Calculated properties

Compound & Space group & Method & Remark & Largest imaginary phonon frequency [1/cm] & Phonon cut-off frequency ν_max [1/cm] & Highest zone-center longitudinal optical phonon frequency [1/cm] \\
\hline
Mg(ClO4)2·2H2O & C2/m & r2SCAN+rVV10 & has imaginary modes & -61 & 3812 & 3811 \\
C2H12N6O8S2Zn & I-42d & r2SCAN+rVV10 & has imaginary modes & -70 & 3664 & 3664 \\